Computed values

Ca2TiNbO6 [P4/mmm] by SevenNet-l3i5 (machine-learned potential) -> minimum optical phonon frequency ω_min at the Γ point (imaginary modes negative) -92.91 cm-1
BiSbI₆, two-dimensional structure, uniaxial ε = -1% along the shortest lattice translation by PBE -> calculated smallest direct gap 2.452 eV
TlBiSeTe [R3m, No. 160], under biaxial strain of -1% in the (0001) plane by PET-MAD-S 1.6 (machine-learned potential) -> elastic strain energy 0.903 meV per atom, mean biaxial stress (tension positive) -0.451 GPa
Sc₂TiSiO₇ [Cm, No. 8], +1% [100] uniaxial strain by rigid-ion Morse (force field) -> average volume per atom 12.5 Å3/atom
Sc₂Se₂Te, two-dimensional structure, in-plane εxx = εyy = +3.6% by LDA -> me* 0.99 m₀
ZrNbO₄ [P2₁/m, No. 11], in the unit cell of ZrTiO₄ by PBE (remark: doubtful) -> electronic density of states near the Fermi level (within about 0.4 eV) 0.522 states/eV per atom
AuAg2In [Fm-3m], at 12 GPa by SCAN -> electronic density of states near the Fermi level (within about 0.2 eV) 0.242 states/eV per atom, average vF 14.42 10⁵ m/s
HfWNb₂Si₄ [Pm, No. 6] by PBE -> average volume per atom 15.7 Å3/atom
ordered ZnS₀.₅Se₀.₅ [P3m1, No. 156] by LDA -> formation energy -0.44 eV per atom
ZrO₂ [P4₂/nmc, No. 137], P = 7.5 GPa by PBEsol -> minimum optical phonon frequency ω_min at the Γ point (imaginary modes negative) 146.9 cm-1
fcc Co by LDA -> total magnetic moment per atom 1.59 μB per atom; vs experiment: saturation moment per atom = 1.7 μB (close-packed cubic)
Ge₂BiSbTe₅ [R3m, No. 160], P = 1.5 GPa by HSE06 (remark: doubtful: the step to a band edge, which was taken from another method's bands, may not hold here) -> calculated smallest direct gap 0.397 eV
In₃As₂Sb [P3m1, No. 156], applied [1-100]–[0001] shear of +3.6% by PET-OMat-S (machine-learned potential) -> elastic strain energy 2.408 meV per atom, shear stress τ 0.671 GPa
Mo₂PtAg [Pmm2, No. 25], +2% [001] uniaxial strain by PBE -> electronic density of states near the Fermi level (within about 0.2 eV) 0.624 states/eV per atom, average vF 3.704 10⁵ m/s, elastic strain energy 5.066 meV per atom, uniaxial stress (tension positive) 5.052 GPa
B₂NAs [P-6m2, No. 187] by LDA -> average volume per atom 12.9 Å3/atom
SnGe₂O₆ [C222, No. 21], P = 2.5 GPa by LDA -> average volume per atom 17.3 Å3/atom